Within HSE, the (100) surface of RhAu3Cu4 [C2/m] (8.0 Å film) is found to have a calculated band-gap energy of 0.00 eV.
Zr3Fe2Ir [P4/mmm] was studied in PET-OMat-S (machine-learned potential), where its bulk modulus K equals 155 GPa.
Within r²SCAN+D3(BJ), a sheet of Hf2PSe2 [R-3m] (2 layers) is found to have a density of states within about 0.2 eV of the Fermi energy of 0.296 states/eV per atom.
Within GGA-PBEsol, a (100) thin film of strontium titanium nitride (SrTiN2) (≈10 Å thick, Ti → Hf substitution at the outermost Ti sites) is found to have an ionization energy of 3.00 eV.
A two-dimensional structure of CuC3NH4I [P-1] (1-layer) was studied in LDA (remark: doubtful: it includes the strain energy of another functional's geometry), where its E_f equals -0.19 eV/atom.
A neutral Y-on-Ga antisite in YPt3Ga4 [P4/mmm] (32-atom cell) was studied in r²SCAN, where its density of states within about 0.4 eV of the Fermi energy equals 0.434 states/eV per atom.
A two-dimensional structure of Bi2S2Se was studied in HSE, where its EA equals 5.22 eV.
intermetallic YLu5Ru4Ni2 [I4/mmm] was studied in HISS, where its volume equals 18.4 Å3/atom.